Calculated properties

Sn2ReMoS8 [P3m1] was studied in optB88-vdW, where its volume equals 21 Å³/atom.
Within PET-OMat-S (machine-learned potential), MnCrCaP2 [No. 119] ((100) biaxial strain, ε∥ = +3%, ε⊥ = 0) (remark: without LO-TO splitting) is found to have a highest zone-center phonon of 379 cm-1.
KTlH2F4 [I422] was studied in r²SCAN, where its lowest optical phonon at the zone centre (negative if imaginary) equals 57.11 cm⁻¹.
Within PBEsol, antiperovskite InLa3O [No. 221] is found to have a density of states within about 0.2 eV of the Fermi level of 0.620 states/eV per atom, a shear modulus (Hill average) of 40.10 GPa, a Young's modulus (Hill average) of 101.7 GPa, an elastic constant C11 of 134.4 GPa, an elastic constant C12 of 42.35 GPa and an elastic constant C44 of 36.58 GPa.
La2AsTe [No. 166] ((11-20) in-plane biaxial strain of +1%) was studied in HSE06 (remark: without LO-TO splitting), where its highest zone-center phonon equals 173 cm-1.
Within r2SCAN+rVV10+SOC, Li2TlSbBr6 [R-3] is found to have a volume of 32 Å³/atom.
Al2BeTe3Se [No. 1] (under uniaxial strain of -1.5% in the [100] direction) was studied in PET-MAD-S 1.6 (machine-learned potential), where its energy relative to the unstrained cell equals 0.846 meV/atom and its uniaxial stress, positive in tension equals -0.646 GPa.
Within HSE06, TaRh2In [Fm-3m] is found to have a density of states within about 0.2 eV of the Fermi level of 0.754 states/eV per atom and a mean Fermi velocity of 3.148 10⁵ m/s.
Within HSE06, ordered CaCu2Se1.5S0.5 [No. 8] is found to have a mean distance from S to its 4 nearest neighbours of 2.409 Å and a mean distance from Se to its 4 nearest neighbours of 2.513 Å.
Al6N5P [No. 157] was studied in PET-OMAD-S (machine-learned potential), where its bulk modulus equals 167 GPa.
ordered Mg0.5Zn0.5Se [No. 156] was studied in PBEsol, where its static dielectric constant equals 9.
ordered Ca2MgSb1.5As0.5 [No. 8] was studied in r²SCAN, where its mean distance from the Ca site to its first shell of neighbours equals 3.264 Å.
Within HSE06, Lu2N [No. 166] (in the unit cell of Sc2N) is found to have a density of states within about 0.2 eV of the Fermi level of 0.440 states/eV per atom and a mean Fermi velocity of 4.931 10⁵ m/s.
Within PBEsol, SnMgTeO6 [No. 149] (remark: doubtful) is found to have a hole mass (harmonic mean over directions) of 3.353 m_e.
Within optB88-vdW, PH2F3 [No. 63] is found to have a volume of 11 Å³/atom.
MgZn4SSe4 [R3m] was studied in PET-OMat-S (machine-learned potential) (remark: without LO-TO splitting), where its highest zone-center phonon equals 324 cm-1.